Q: What does GGA-PBEsol give for Na3BiS4 (No. 121)?
A: The C33 is 21.78 GPa, the C44 is 7.61 GPa, the Poisson's ratio (Voigt–Reuss–Hill average) is 0.401, the longitudinal sound speed in the polycrystalline material is 3.135 km s⁻¹, the transverse sound velocity vt of the polycrystalline aggregate is 1.275 km s⁻¹ and the ΘD (elastic) is 139.1 K.

Q: What does HSE06 hybrid DFT give for ZrNi6Al (P4/mmm)?
A: The C33 is 260.1 GPa, the C44 is 121.5 GPa, the Poisson's ratio (Voigt–Reuss–Hill average) is 0.313, the longitudinal sound speed in the polycrystalline material is 6.014 km s⁻¹, the transverse sound velocity vt of the polycrystalline aggregate is 3.138 km s⁻¹ and the ΘD (elastic) is 458.9 K.

Q: What does GGA-PBEsol give for SrPdAu4 (No. 187)?
A: The C33 is 225.8 GPa, the C44 is 39.74 GPa, the Drude ħω_p (rms average over x, y and z) is 4.697 eV, the Drude ħω_p (ab-plane component) is 4.567 eV, the c-axis Drude plasma frequency is 4.946 eV and the ⟨ρλ⟩ (orientational average) is 18.60 10⁻¹⁶ Ω m².

Task: estimate the GGA-PBEsol result for ordered CoSbTe0.25Se0.75 (No. 146).
Answer: C33 207.2 GPa, C44 91.65 GPa, highest zone-center phonon frequency of the computed cell 289.7 cm⁻¹, Poisson's ratio (Voigt–Reuss–Hill average) 0.223, longitudinal sound speed in the polycrystalline material 5.234 km s⁻¹ and transverse sound velocity vt of the polycrystalline aggregate 3.126 km s⁻¹

Task: estimate the GGA-PBEsol result for LaIrAl3 (I4mm).
Answer: C33 167.8 GPa, C44 35.88 GPa, Poisson's ratio (Voigt–Reuss–Hill average) 0.333, longitudinal sound speed in the polycrystalline material 4.623 km s⁻¹, transverse sound velocity vt of the polycrystalline aggregate 2.311 km s⁻¹ and ΘD (elastic) 285.3 K

Q: What does GGA-PBEsol give for Zr4AsO2S (No. 187)?
A: The C33 is 258.4 GPa, the C44 is 97.06 GPa, the Poisson's ratio (Voigt–Reuss–Hill average) is 0.341, the longitudinal sound speed in the polycrystalline material is 5.931 km s⁻¹, the transverse sound velocity vt of the polycrystalline aggregate is 2.916 km s⁻¹ and the ΘD (elastic) is 395.7 K.

Q: What does GGA-PBEsol give for MgAl2Te4 (P-42m)?
A: The C33 is 39.87 GPa, the C44 is 17.45 GPa, the Poisson's ratio (Voigt–Reuss–Hill average) is 0.295, the longitudinal sound speed in the polycrystalline material is 3.430 km s⁻¹, the transverse sound velocity vt of the polycrystalline aggregate is 1.849 km s⁻¹ and the ΘD (elastic) is 194.4 K.

Q: What does GGA-PBEsol give for Ca8CdPd3 (No. 89)?
A: The C33 is 60.33 GPa, the C44 is 12.93 GPa, the Poisson's ratio (Voigt–Reuss–Hill average) is 0.307, the longitudinal sound speed in the polycrystalline material is 4.000 km s⁻¹, the transverse sound velocity vt of the polycrystalline aggregate is 2.111 km s⁻¹ and the ΘD (elastic) is 232.2 K.

Task: estimate the HSE06 hybrid DFT result for BaYPd2P2 (No. 164).
Answer: C33 135.2 GPa, C44 36.99 GPa, Poisson's ratio (Voigt–Reuss–Hill average) 0.303, longitudinal sound speed in the polycrystalline material 4.788 km s⁻¹, transverse sound velocity vt of the polycrystalline aggregate 2.543 km s⁻¹ and ΘD (elastic) 305.0 K

Task: estimate the GGA-PBEsol result for ordered Ba0.5Ca0.5ZnCd (No. 164).
Answer: C33 38.18 GPa, C44 3.20 GPa and Poisson's ratio (Voigt–Reuss–Hill average) 0.395

Task: estimate the rVV10 result for TiSn2Te6 (No. 162) (remark: doubtful: it relaxed to a cell whose proportions differ from the given one's by over 8%).
Answer: C33 46.51 GPa, C44 3.48 GPa and Poisson's ratio (Voigt–Reuss–Hill average) 0.410

Task: estimate the GGA-PBEsol result for TiVP (No. 189).
Answer: C33 288.8 GPa, C44 129.7 GPa, Poisson's ratio (Voigt–Reuss–Hill average) 0.275, longitudinal sound speed in the polycrystalline material 7.911 km s⁻¹, transverse sound velocity vt of the polycrystalline aggregate 4.404 km s⁻¹ and ΘD (elastic) 618.4 K

Task: estimate the GGA-PBEsol result for RbCdInBr6 (No. 149).
Answer: C33 12.16 GPa, C44 5.40 GPa, Poisson's ratio (Voigt–Reuss–Hill average) 0.331, longitudinal sound speed in the polycrystalline material 2.244 km s⁻¹, transverse sound velocity vt of the polycrystalline aggregate 1.129 km s⁻¹ and ΘD (elastic) 114.0 K

Task: estimate the GGA-PBEsol result for NbNi2Si2 (No. 127).
Answer: C33 338.4 GPa, C44 61.89 GPa, Poisson's ratio (Voigt–Reuss–Hill average) 0.309, longitudinal sound speed in the polycrystalline material 6.749 km s⁻¹, transverse sound velocity vt of the polycrystalline aggregate 3.547 km s⁻¹ and ΘD (elastic) 512.3 K

Q: What does GGA-PBEsol give for Mg2AlBiO6 (R3)?
A: The C33 is 270.1 GPa, the C44 is 91.02 GPa, the Poisson's ratio (Voigt–Reuss–Hill average) is 0.262, the longitudinal sound speed in the polycrystalline material is 6.918 km s⁻¹, the transverse sound velocity vt of the polycrystalline aggregate is 3.927 km s⁻¹ and the ΘD (elastic) is 590.6 K.

Task: estimate the HSE06 hybrid DFT result for Rb2CsNbO4 (No. 121).
Answer: C33 25.69 GPa, C44 13.19 GPa, Poisson's ratio (Voigt–Reuss–Hill average) 0.369, longitudinal sound speed in the polycrystalline material 3.154 km s⁻¹, transverse sound velocity vt of the polycrystalline aggregate 1.437 km s⁻¹ and ΘD (elastic) 164.3 K

Q: What does GGA-PBEsol give for TaNb2VN4 (No. 156)?
A: The C33 is 836.1 GPa, the C44 is 237.5 GPa, the Poisson's ratio (Voigt–Reuss–Hill average) is 0.220, the longitudinal sound speed in the polycrystalline material is 8.226 km s⁻¹, the transverse sound velocity vt of the polycrystalline aggregate is 4.926 km s⁻¹ and the ΘD (elastic) is 750.1 K.

Q: What does GGA-PBEsol give for Ti4InGeN2 (No. 187)?
A: The C33 is 277.5 GPa, the C44 is 116.2 GPa, the Poisson's ratio (Voigt–Reuss–Hill average) is 0.268, the longitudinal sound speed in the polycrystalline material is 6.715 km s⁻¹, the transverse sound velocity vt of the polycrystalline aggregate is 3.781 km s⁻¹ and the ΘD (elastic) is 529.4 K.

Q: What does HSE06 hybrid DFT give for Zr4GaGeC2 (No. 187)?
A: The C33 is 259.9 GPa, the C44 is 104.7 GPa, the Poisson's ratio (Voigt–Reuss–Hill average) is 0.218, the longitudinal sound speed in the polycrystalline material is 6.526 km s⁻¹, the transverse sound velocity vt of the polycrystalline aggregate is 3.916 km s⁻¹ and the ΘD (elastic) is 505.2 K.

Task: estimate the GGA-PBEsol result for Pb2AsI (R-3m).
Answer: C33 55.42 GPa, C44 28.17 GPa, Poisson's ratio (Voigt–Reuss–Hill average) 0.280, longitudinal sound speed in the polycrystalline material 2.917 km s⁻¹, transverse sound velocity vt of the polycrystalline aggregate 1.612 km s⁻¹ and ΘD (elastic) 166.1 K

Q: What does HSE06 hybrid DFT give for PdPtNi2GeSi (No. 99)?
A: The C33 is 360.6 GPa, the C44 is 78.34 GPa, the Poisson's ratio (Voigt–Reuss–Hill average) is 0.336, the longitudinal sound speed in the polycrystalline material is 5.251 km s⁻¹, the transverse sound velocity vt of the polycrystalline aggregate is 2.612 km s⁻¹ and the ΘD (elastic) is 371.8 K.

Q: What does rVV10 give for SnTi2Se6 (No. 148)?
A: The C33 is 39.54 GPa, the C44 is 8.96 GPa, the highest zone-center phonon frequency of the computed cell is 261.9 cm⁻¹ and the Poisson's ratio (Voigt–Reuss–Hill average) is 0.342.

Task: estimate the BEEF-vdW result for CdPbBr6 (R-3).
Answer: C33 32.84 GPa, C44 9.49 GPa, Poisson's ratio (Voigt–Reuss–Hill average) 0.295, longitudinal sound speed in the polycrystalline material 2.339 km s⁻¹, transverse sound velocity vt of the polycrystalline aggregate 1.262 km s⁻¹ and ΘD (elastic) 129.2 K

Q: What does GGA-PBEsol give for BaAuGa3 (No. 107)?
A: The C33 is 101.3 GPa, the C44 is 39.52 GPa, the Poisson's ratio (Voigt–Reuss–Hill average) is 0.288, the longitudinal sound speed in the polycrystalline material is 3.618 km s⁻¹, the transverse sound velocity vt of the polycrystalline aggregate is 1.975 km s⁻¹ and the ΘD (elastic) is 234.1 K.

Task: estimate the r2SCAN meta-GGA result for Cd5SnS5Te (No. 156).
Answer: C33 130.9 GPa, C44 4.64 GPa, Poisson's ratio (Voigt–Reuss–Hill average) 0.415, longitudinal sound speed in the polycrystalline material 3.830 km s⁻¹, transverse sound velocity vt of the polycrystalline aggregate 1.461 km s⁻¹ and ΘD (elastic) 174.8 K

Task: estimate the rVV10 result for ordered TiSSe0.5Te0.5 (No. 156).
Answer: C33 42.72 GPa, C44 10.09 GPa and Poisson's ratio (Voigt–Reuss–Hill average) 0.266

Q: What does GGA-PBEsol give for TiMoN (P4/nmm)?
A: The C33 is 478.8 GPa, the C44 is 102.8 GPa, the Poisson's ratio (Voigt–Reuss–Hill average) is 0.292, the longitudinal sound speed in the polycrystalline material is 7.584 km s⁻¹, the transverse sound velocity vt of the polycrystalline aggregate is 4.111 km s⁻¹ and the ΘD (elastic) is 603.6 K.

Q: What does GGA-PBEsol give for YScCu2O4 (P-3m1)?
A: The C33 is 331.8 GPa, the C44 is 15.65 GPa, the Poisson's ratio (Voigt–Reuss–Hill average) is 0.371, the longitudinal sound speed in the polycrystalline material is 6.187 km s⁻¹, the transverse sound velocity vt of the polycrystalline aggregate is 2.800 km s⁻¹ and the ΘD (elastic) is 391.7 K.

Q: What does HSE06 hybrid DFT give for NiAuIn4 (P4/mmm)?
A: The C33 is 119.3 GPa, the C44 is 40.43 GPa, the Poisson's ratio (Voigt–Reuss–Hill average) is 0.310, the longitudinal sound speed in the polycrystalline material is 3.737 km s⁻¹, the transverse sound velocity vt of the polycrystalline aggregate is 1.960 km s⁻¹ and the ΘD (elastic) is 234.7 K.

Q: What does rVV10 give for Pb2In2STe4 (No. 164)?
A: The C33 is 41.09 GPa, the C44 is 4.12 GPa and the Poisson's ratio (Voigt–Reuss–Hill average) is 0.425.

Q: What does GGA-PBEsol give for Mg2ZnNi (P4/mmm)?
A: The C33 is 87.66 GPa, the C44 is 75.46 GPa, the Drude ħω_p (rms average over x, y and z) is 6.733 eV, the Drude ħω_p (ab-plane component) is 6.827 eV, the c-axis Drude plasma frequency is 6.541 eV and the ⟨ρλ⟩ (orientational average) is 9.192 10⁻¹⁶ Ω m².

Q: What does DFT-LDA give for CsAgBr2 (R-3m)?
A: The C33 is 52.15 GPa, the C44 is 20.89 GPa, the Poisson's ratio (Voigt–Reuss–Hill average) is 0.391, the longitudinal sound speed in the polycrystalline material is 3.022 km s⁻¹, the transverse sound velocity vt of the polycrystalline aggregate is 1.280 km s⁻¹ and the ΘD (elastic) is 139.2 K.